| Crystal | Space group | Case | Method | Remark | Result |
|---|---|---|---|---|---|
| bare Cu(111) slab | - | reaction Mo(NtBu)2(NMe2)2 → C12H29MoN4* + H* (by C-H scission; Mo(NtBu)2(NMe2)2 = bis(tert-butylimido)bis(dimethylamido)molybdenum), 1.48 nm² of surface per supercell | rev-vdW-DF2//r2SCAN+rVV10 | not checked against measurements | reaction energy to the adsorbed products relative to the separated reactants (annealed surface) -0.63 eV |
| nitrogen substituting for oxygen in amorphous indium zinc oxide with In:Zn = 1:3 | - | O site, d(O–Zn) = 1.93, 2.02, 2.03 Å and d(O–In) = 2.11 Å in the defect-free cell | r²SCAN | a learned potential made the glass; not checked against measurements, and a related check on crystals missed; a single hole may be bound too weakly; one site in one model | trap depth E_c − E_t (1+/0) 0.63 eV; trap depth E_c − E_t (0/1-) 0.33 eV; trap level E_t − E_v (1+/0) 0.32 eV; trap level E_t − E_v (0/1-) 0.62 eV |
| reaction SiH3OCH(CH2N(CH3)2)(CH3)* → SiH2OCH(CH2N(CH3)2)(CH3)* + H* on Ni/Si-terminated NiSi(010) (axes b < a < c) | - | - | optB88-vdW//rev-vdW-DF2 | the same calculation in rev-vdW-DF2 missed its lab check; it probably has a faster way to split | transition-state energy relative to the adsorbed reactant 0.04 eV; saddle-point energy with respect to the gaseous reactant -1.47 eV |
| CoSi2 | Fm-3m, cubic | unsupported (111) film with a thickness of 3.07 nm, made, 30-atomic-layer slab, Si-terminated on both sides, unrelaxed spacing of 0.77 Å to the subsurface Co layer, ordered H adlayer of 8.2 atoms/nm² on the top surface | RPBE on rescaled r2SCAN geometries | not checked against measurements | [E(slab + n H) − E(slab) − (n/2) E(H2)]/n without ZPE -0.17 eV |
| wurtzite AlN | P63mc | vacancy of Al next to interstitial H, charge 0, spin 1, about Cs symmetry, nucleus: Al with 4 N at 1.83 to 1.92 Å, 3.15 Å from the atom with the most spin, mean of 2 alike | HSE06 | - | aluminum-27 nuclear quadrupole coupling eQV_zz/h -6.16 MHz; η_Q 0.47; local spin population from Voronoi analysis -0.003 electrons; s-orbital spin population in the atom's PAW sphere -0.001 electrons; p contribution to the site's PAW-sphere spin magnetisation -0.001 electrons; d-projected spin magnetization within the atom's PAW sphere 0.001 electrons |
| amorphous ternary oxide containing indium and gallium in a mole ratio of 1 to 2 | - | Ga atom (neighbours O at 1.84, 1.86, 1.88 and 1.89 Å; nearest metal Ga at 3.10 Å), defect-free, melt-quenched sample 1 | HSE06 ΔSCF on r2SCAN geometries | not checked against measurements; a learned potential made the glass | E_B(Ga 2p) − ⟨E_B(Ga 2p, defect-free film)⟩ 0.03 eV |
| dissociative electron attachment to gas-phase AlBrI2 yielding AlI2⁻ + Br | - | - | B2GP-PLYP-D3(BJ)//ωB97X-D3(BJ) | not checked against measurements | minimum energy thermochemically required for the reaction at 0 K 1.52 eV |
| SiMe3(NMe2) adsorbed on bare In0.5Ga0.5As(110) | - | coverage 0.69 per nm², intact | r2SCAN+rVV10 | the alloy is an ordered stand-in | surface preparation energy (distortion to the adsorption geometry) 0.19 eV; energy cost of distorting the adsorbate from its free geometry to its adsorbed geometry 0.19 eV; interaction energy of the deformed adsorbate and surface -1.53 eV; E_ads,nl (nonlocal dispersion part of the adsorption energy) -0.46 eV |
| single Rh adatom at an A-type step on Rh(111) with Si in every other edge site | - | - | PBEsol | the adatom is metastable, as it's lower once it enters or rearranges the surface; the added element's arrangement is assumed | nearest-neighbor Si distance at the step foot 2.35 angstrom; Bader atomic charge at the step foot -0.24 e; absolute value of the Hirshfeld magnetic moment at the step's foot 0.00 Bohr magnetons |
| dissociative electron attachment to gas-phase CF2Cl2 yielding CF2Cl⁻ + Cl | - | - | r2SCAN-D4//ωB97X-D3(BJ) | not checked against measurements | minimum energy thermochemically required for the reaction at 0 K 1.44 eV |
| Si-H cleavage reaction between F⁻(aq) and the Si(GeH3)2(OH)-H cluster model of SiGe | - | with 3 extra explicit water molecules and 1 M etchant, via an associative route | ωB97M-V/SMD//B3LYP-D4 | this method missed its lab check; no saddle was found, so a constrained structure stands in for it | electronic energy change from the isolated reactants to transition state 2 (Si-H bond dissociation) 28.3 kJ mol⁻¹ |
| freestanding (111)-oriented HfO2 thin film 5 cation layers thick, cut from the ferroelectric orthorhombic Pca2_1 phase | - | polar axis [001], no adsorbates | one-shot HSE06 on r2SCAN+rVV10 orbitals and geometries | not checked against measurements; the k-mesh can miss a band edge | ionisation energy of the positively polarised face 5.76 eV; ionization potential of the negatively polarized surface 7.99 eV; depth of the conduction band minimum below the vacuum level of the positive polar face 1.77 eV; electron affinity χ of the negatively poled surface 4.00 eV; computed band gap (counting any surface states) 3.99 eV |
| polar orthorhombic (Pca21) ZrO2 with Ge on 6.25% of the cation sites | - | (111) film at +1% biaxial strain, one quasi-random Zr30Ge2O64 cell | PBEsol | not checked against measurements | a 5.311 angstrom; cell parameter b 5.041 angstrom; cell parameter c 5.064 angstrom |
| Σ = 5 (310)/[001] symmetric tilt grain boundary of FCC Ag | - | - | r2SCAN + Landauer transport | this method missed its lab check | resistance-area product 0.148 fΩ m²; ⟨R⟩, average electron reflection probability 11.5 %; Landauer conductance per unit area 0.7782 ×10¹⁵ S/m² |
| C11b MoSi2 grain boundary (asymmetric, 47°, planes (-3 7 -6)/(-3 1 -6)) | - | - | r²SCAN | a lower structure may exist | excess volume per unit area 0.38 angstrom; nearest-neighbour Si–Si spacing (minimum) 2.32 angstrom; shortest Si–Mo interatomic distance 2.41 angstrom; nearest-neighbour Mo–Mo spacing (minimum) 3.01 angstrom |
| gas-phase ligand-exchange reaction WO2Cl2 + Al(CH3)3 → WO2(CH3)Cl + Al(CH3)2Cl | - | - | ωB97M-V//ωB97X-D3(BJ) | not checked against measurements | ΔH_rxn at 298 K -57.6 kJ mol⁻¹; reaction Gibbs energy Δ_rG at 100 °C and 1 bar -61.8 kJ mol⁻¹; reaction Gibbs energy Δ_rG at 200 °C and 1 bar -63.3 kJ mol⁻¹; reaction Gibbs energy Δ_rG at 300 °C and 1 bar -64.9 kJ mol⁻¹; reaction Gibbs energy Δ_rG at 400 °C and 1 bar -66.5 kJ mol⁻¹ |
| the reactant complex of the gas-phase reaction MoCl5 + Si(NH2)4 → Mo(NH2)Cl4 + SiCl(NH2)3 | - | doublet; second reactant: a molecular model of an amino group; surface modeled: silicon nitride | ωB97X-D3(BJ) | - | Mo-Cl bond length (bond that breaks during the reaction) 2.30 angstrom; MBO of the Mo–Cl bond that breaks in the reaction 1.08; Si-N bond length (bond that breaks during the reaction) 1.81 angstrom; MBO of the Si–N bond that breaks in the reaction 0.84; molybdenum–nitrogen distance for the bond that the reaction forms 2.27 angstrom; Mayer bond order of the new Mo–N bond made by the reaction 0.51 |
| gas-phase reaction Al(CH3)2F → Al(CH2)F + CH4 | - | - | transition-state theory on ωB97M(2)//PBE0-D3(BJ) with Lindemann falloff | the same calculation in ωB97M-V missed its lab check on main-group rates | log10 of the pressure-dependent rate constant in s⁻¹ at 300 °C and 100 Pa of N2 -18.9 |
| Ge3≡Ge• dangling bond near the GeO2/Ge(001) interface | - | 1.5 Å into the Ge from interface 2, total charge 0, reaction: Ge• + H2 → Ge-H + H | HISS | one path at one site in one model; the released atom ends up bonded, not free; the reactants have a lower arrangement; not checked against measurements | energy barrier from the initial state to the transition state 0.95 eV; energy difference between final and initial states, E_f − E_i 0.75 eV |
| a shorted capacitor of polar (Pca21) Hf0.5Zr0.5O2 (001) between Mo(110) electrodes | - | 8 cation planes thick, ordered alloy, bcc Mo strained to fit the film, abrupt single-domain model, polarization counted from cubic fluorite, polarized from bottom to top, with one O vacancy between cation planes 2 and 3 from the bottom, on a site that is fourfold in the bulk, one per 79 Å², neutral cell, planes counted from the interface that the polarization points away from | r2SCAN+rVV10 | not checked against measurements | shift of the local bands in cation layer 7 caused by the defect, measured from the Fermi energy 0.01 eV; shift of the local bands in cation layer 8 caused by the defect, measured from the Fermi energy 0.00 eV |
| the gas-phase reaction CH2CHCCH → CHCHCCH + H | - | - | a collision-limit estimate on ωB97M-V//PBE0-D3(BJ) with Lindemann falloff | not checked against measurements | upper bound on the rate constant as log10(k/s⁻¹), 300 °C, 100 Pa N2 -26.2 |
| ZnGaInO4 | P2/m, monoclinic | missing oxygen atom, Ga and Zn ordered in rows, charge 0, on the O site with 2 Ga at 1.88 to 2.15 Å and 2 Zn at 1.97 Å, atom: Zn with 4 O at 2.01 to 2.28 Å, 1.7 Å from the defect | r2SCAN ΔSCF | such values missed their lab check, which had only other elements | binding-energy shift of the Zn 2p photoemission peak from its position in the defect-free material 0.18 eV; Zn 2p BE shift due to initial-state effects, relative to the perfect lattice 0.80 eV; screening contribution to the Zn 2p binding-energy shift with respect to the pristine crystal -0.62 eV |
| SiMe3(NEt2) adsorbed on hydroxylated monoclinic ZrO2(-111), with 4.5 bridging OH per nm² | - | non-dissociative adsorption, θ = 0.75 nm⁻² | rev-vdW-DF2//r2SCAN+rVV10 | not checked against measurements | adsorption energy (negative if bound) -0.77 eV |
| reaction Mo(N(CH3)2)2(NH)* → Mo(N(CH3)2)(NH)* + N(CH3)2* on Mo/N-terminated β-Mo2N(001) | - | - | r2SCAN+rVV10//rev-vdW-DF2 | the same calculation in rev-vdW-DF2 missed its lab check; only an estimate, as no saddle converged | transition-state energy relative to the adsorbed reactant 0.58 eV |
| wurtzite GaN co-doped with Mg (12.5% of cation sites) and Mo (4.17% of cation sites) | - | fully relaxed Ga40Mg6Mo2N48 supercell, one special quasi-random structure | HSE06 | the same calculation in r2SCAN+rVV10 missed its lab check | ordinary component of the high-frequency dielectric tensor, E ⊥ c 5.30; electronic dielectric constant along [0001] 5.51 |
| rutile SnO2 | - | vanadium dopant on a tin site, charge state +1, free-carrier scattering neglected, directionally averaged | r2SCAN + T-matrix and Boltzmann transport | this method missed its lab check on dopants that give free carriers; the defect's scattering is probably a little low; the change in the bonds probably reaches beyond the atoms calculated | concentration of defects at which the phonon thermal conductivity at room temperature falls by 10% 3.3e+19 cm⁻³; concentration of defects at which the phonon thermal conductivity at room temperature falls by 50% 5.1e+20 cm⁻³ |
| the gas-phase ion-pair formation e⁻ + C2HF → C2H⁺ + F⁻ + e⁻ | - | parent molecule: fluoroacetylene | r2SCAN-D4//ωB97X-D3(BJ) | not checked against measurements | minimum energy thermochemically required for the reaction at 0 K 13.59 eV |
| the aqueous equilibrium [Au(H2O)4]³⁺ + C3H4N2 ⇌ [Au(C3H4N2)(H2O)3]³⁺ + H2O | - | ligand, in any protonation state: imidazole | ωB97M-V/SMD//B3LYP-D4 with no outer waters | this method missed its lab check; the method's mean absolute error on like measurements is 8.1 log units | log10 of the stability constant at 25 °C 20.8; standard molar Gibbs energy of reaction at 25 °C -118.9 kJ mol⁻¹ |
| R-stacked WS2(top)/MoS2(bottom) bilayer in the AbA CaC registry | - | sites lettered from the bottom, anions in capitals, strained to a common lattice, in an applied vertical field D/ε0, positive upward, atoms held fixed, steps are vacuum above minus below, without the applied field's own drop | HSE06 on r2SCAN+rVV10 geometries | not checked against measurements | step in electrostatic potential at an applied E-field of -2 V nm⁻¹ -1946.4 mV; step in electrostatic potential at an applied E-field of 0 V nm⁻¹ 72.8 mV; step in electrostatic potential at an applied E-field of 2 V nm⁻¹ 2093.3 mV |
| thiophene adsorbed on bare Ge(100), with buckled dimers (p(2×2)) | - | coverage 0.78 per nm², intact | r2SCAN+rVV10 | - | adsorbate net charge from Bader analysis -0.56 e; adsorption-induced vacuum level shift -0.29 eV |
| clean (001) surface of C54-TiSi2 | - | reaction MoCl5 → MoCl3* + Cl* + Cl* (in which further bonds part too), at a gas pressure of 10 Pa, in a 1.57 nm² simulation cell | transition-state theory on rev-vdW-DF2//r2SCAN+rVV10 | this method missed its lab check on sticking probabilities; other bonds change too; the slab has a lower form | log10(net TOF / s⁻¹) at 150 °C, without competing reactions 4.2; log10(net TOF / s⁻¹) at 250 °C, without competing reactions 4.1; log10(net TOF / s⁻¹) at 350 °C, without competing reactions 3.9; log10(net TOF / s⁻¹) at 450 °C, without competing reactions 3.7 |
| NiSi2 | - | (553) surface, fluorite structure, unreconstructed, terrace ending in a whole Si-Ni-Si layer, vicinal to (111), third lowest-energy edge termination in PBEsol at midway chemical potentials, whose least coordinated atom is Si with 4 neighbours, with 1 more Si atom per period than the crystal and its terraces would have | RPBE on rescaled PBEsol geometries | not checked against measurements | E_vac − E_F 4.69 eV |